DFT results

FrCmSe$_2$ (No. 166)
functional: r2SCAN+rVV10
m*$_{DOS}$ (electrons): 0.87 m_e
effective conduction band density of states (300 K): 2e+19 cm^-3
energy separation to the next conduction band of the same spin: 0.30 eV
hole effective mass: 0.91 m_e
valence-band density-of-states effective mass: 1.5 m_e
VB effective density of states at 300 K: 4.8e+19 cm^-3

Fe$_2$GeO$_5$ (No. 2)
functional: r2SCAN+U
m*$_{DOS}$ (electrons): 5.4 m_e
effective conduction band density of states (300 K): 3.2e+20 cm^-3
energy separation to the next conduction band of the same spin: 0.01 eV
separation between the spin-up and spin-down conduction band minima: 0.19 eV
hole effective mass: 2.2 m_e
valence-band density-of-states effective mass: 2.9 m_e